Simulation summary

Q: What does r2SCAN+U give for NpGaCs2Br6 in C2/m?
A: The unsigned quadrupole coupling constant (QCC) of Ga is 1.62 MHz and the highest pure quadrupole resonance frequency of gallium is 0.846 MHz.

Q: What does r2SCAN shifted to the HSE06 gap give for LiCdPS4 in I-4?
A: The absorption threshold for vertical transitions at α = 1 μm⁻¹ is 4.36 eV, the calculated onset energy in excess of the band gap Eg is 0.38 eV, the absorption threshold for vertical transitions at α = 10 μm⁻¹ is 4.87 eV, the direct optical absorption coefficient α at λ = 589 nm is 0.00 per μm and the maximum theoretical PV efficiency for a 0.5-micrometer-thick absorber (direct absorption only) is 0.0 %.

Q: What does r²SCAN give for Ag2BaBS4 in I-42m?
A: The calculated bandgap is 0.00 eV.

Q: What does r²SCAN give for Ir2S3O12 in R-3?
A: The Ir 5d orbital occupancy per atom is 7.1, the mean energy of the filled iridium 5d states measured from the valence band edge is -2.08 eV, the S 3p orbital occupancy per atom is 1.2, the mean energy of the filled sulfur 3p states measured from the valence band edge is -8.28 eV, the O 2p orbital occupancy per atom is 4.8 and the mean energy of the filled oxygen 2p states measured from the valence band edge is -5.12 eV.

Q: What does r²SCAN give for Al2CuAgO4 in P-6m2?
A: The ratio of bulk modulus to shear modulus is 2.53, the vl is 6.94 km s⁻¹, the transverse speed of sound is 3.53 km s⁻¹, the mean sound speed is 3.96 km s⁻¹, the Debye temperature TD is 539 K and the κL,min is 1.6 W/(m·K).

Task: estimate the r2SCAN+rVV10 shifted to the HSE06 gap result for C14H7Cl2FN2O3 in P-1.
Answer: refractive index at 589 nm for light polarized at 56° to a 1.71, principal refractive index at 589 nm (axis inclined 37° to c) 1.90 and index of refraction at 38° to the b-axis for a wavelength of 589 nm 2.06

Task: estimate the r2SCAN+rVV10 result for FeSrGe in P4/nmm.
Answer: calculated bandgap 0.00 eV

Task: estimate the r²SCAN result for Sn2Ag2Y in I4/mmm.
Answer: Y 4d partial density of states at the Fermi level per eV per Y atom 0.52, Ag 4d partial density of states at the Fermi level per eV per Ag atom 0.035, Sn 5s partial density of states at the Fermi level per eV per Sn atom 0.025 and Sn 5p partial density of states at the Fermi level per eV per Sn atom 0.21

Q: What does r²SCAN give for SnNiLa4 in P2_1/m?
A: The cell volume per atom is 31.0 A^3/atom.

Task: estimate the r²SCAN result for MnInAlS4 in Imma.
Answer: closest Al–S contact distance 2.28 Å, closest Mn–S contact distance 2.57 Å and closest In–S contact distance 2.60 Å

Task: estimate the r2SCAN+U result for Ba2VO9P2 in C2/c.
Answer: ⟨q_Bader⟩(Ba) 1.70 e, ⟨q_Bader⟩(V) 2.17 e, ⟨q_Bader⟩(P) 3.86 e and ⟨q_Bader⟩(O) -1.48 e

Task: estimate the r2SCAN+U result for RaWP2O8 in C2/m.
Answer: hole effective mass mh* at 3° from the (100) normal 6.0 m₀, hole effective mass along [010] 8.0 m₀ and hole eff. mass (3° from c) 33 m₀